Compound	System	Theory	Remark	Result
SiO2(101) (α-cristobalite, 4.9 single silanols/nm²)	band of the bend of OH bonded to Hf and Si (one mode per cell) at the reacting site after the step O-H* + Hf(OEt)4 → O-Hf(OEt)3* + EtOH, 1.6 nm² cell	PBEsol	not checked against measurements; the product may have lower forms	infrared band strength per cell for out-of-plane polarisation 87 km/mol
uncovered (110) face of molybdenum	band of the C-C stretch of C bonded to two C and two Mo (mixed with the bend of CH bonded to two C and two Mo; C-C stretch of CH bonded to two C and Mo; one mode per cell) at the reacting site after the step C5H5* → C5H4* + H* (earlier: Cp is adsorbed alone), 1.1 nm² cell	PBEsol	not checked against measurements; the product may have lower forms	infrared band strength per cell for out-of-plane polarisation 0.0 km/mol
hydroxyl-terminated α-Al2O3(0001) (15.3 μ-OH/nm²)	band of the O-H stretch of hydrogen-bonded OH bonded to two Al and Ru (the higher in wavenumber of 2 such; one mode per cell) at the reacting site after the step O-H* + Ru(EtCp)2 → O-Ru(EtCp)* + EtCpH, 1.4 nm² cell	PBEsol	not checked against measurements; the product may have lower forms; rough, from few k-points	in-plane infrared intensity Ix + Iy per cell 730 km/mol
uncovered (0001) face of ruthenium	band of the wag of H bonded to Ru and Si (the higher in wavenumber of 2 such; one mode per cell) at the reacting site before the step Cl* + SiH3* → SiH3Cl (earlier: SiH3Cl dissociates at its bond to Cl), 1.0 nm² cell	r²SCAN+rVV10	not checked against measurements	infrared band strength per cell for out-of-plane polarisation 0.0 km/mol